## VSeS (P-6m2, no. 187), neutral Se monovacancy (site 2 of 2), 36-atom supercell, elemental reference states
r²SCAN+rVV10 results
remark: doubtful: it includes the strain energy of another functional's geometry
energy of formation: 1.56 eV

## TiGeO4 (Cmmm, no. 65), (010) surface plane, film thickness 9.6 Å
WC results
ionization potential: 7.40 eV

## ordered SiAs0.5P0.5, neutral P antisite on the As site (site 2 of 3) in a sheet, 36 atoms per supercell
DFT-PBE results
out-of-plane distance between the outermost atoms: 4.778 Å
mean radial displacement of the defect's first coordination shell (positive outward): -0.023 Å
maximum displacement of a host atom from its unrelaxed position: 0.048 Å

## ordered InP0.25Sb0.75 (P-4m2, no. 115), neutral Sb antisite on the In site (next to 2 P and 2 Sb), 32-atom supercell, elemental reference states
PET-OMAD-S (machine-learned potential) results
energy of formation: 1.08 eV

## Na2PdI2Br4 (I4/mmm)
PET-MAD-S 1.6 (machine-learned potential) results
frequency of the highest optical mode at Γ in the computed cell: 250.5 cm-1

## elemental silicon (I-43m, no. 217), neutral monovacancy (site 4 of 4), 46 atoms per supercell
HSE06@PBE results
calculated width of the largest electronic gap close to EF: 0.918 eV
calculated electronic gap between occupied and empty levels: 0.918 eV
lab value: undoped Si (diamond, Fd-3m): band gap = 1.11 eV (298 K)

## ordered Zr0.5Ti0.5Si (Pmn2_1, no. 31), (100) surface plane, film thickness 3.7 Å
DFT (LDA) results
D(E) averaged from about 0.2 eV below to about 0.2 eV above EF: 0.766 states/eV per atom

## ordered MgSn0.25Ge0.25Si0.5N2 (P1, no. 1)
HSEsol results
calculated width of the largest electronic gap close to EF: 4.003 eV
calculated electronic gap between occupied and empty levels: 4.003 eV

## rock-salt magnesium selenide, (001) surface plane, film thickness 8.2 Å
DFT-r2SCAN results
average nearest-neighbor distance: 2.674 Å
geometric slab thickness excluding atomic radii: 5.616 Å
shortest interatomic distance: 2.612 Å

## Ge3N4 (P31c), C substituting for N (site 3 of 4), 1 in 16
DFT-r2SCAN results
total spin moment ms of the cell: 1 μ_B
largest local magnetic moment (spin contribution): 0.469 μ_B

## CoPtSi2 (Pmc2_1, no. 26)
PW91 results
D(E) averaged from about 0.4 eV below to about 0.4 eV above EF: 0.262 states/eV per atom

## ordered W0.6Mo0.4Si2 (C2/m, no. 12), neutral Si monovacancy (next to 1 Mo, 5 Si and 4 W), 30-atom supercell, elemental reference states
PET-MAD-S 1.6 (machine-learned potential) results
energy of formation: 1.83 eV

## ordered Sb2S1.5Te1.5, neutral Sb monovacancy (next to 5 S and 1 Te) in a sheet, 20-atom supercell, elemental reference states
PET-OMat-S (machine-learned potential) results
energy of formation: 1.68 eV

## r-BN (R3m), neutral N vacancy, 32-atom cell
r²SCAN+rVV10 results
largest local magnetic moment (spin contribution): 0.102 μ_B

## Na3AsSe4 (P-42_1c, no. 114)
DFT-PBEsol results
cell length a: 7.283 Å
lattice constant c: 7.305 Å
theoretical density: 3.941 g/cm^3
average nearest-neighbor distance: 2.583 Å
mean nearest-neighbour (NN) distance of arsenic for a coordination number of 4: 2.347 Å

## CoCuGa3 (P3m1, no. 156)
DFT-PBE results
D(E) averaged from about 0.2 eV below to about 0.2 eV above EF: 0.303 states/eV per atom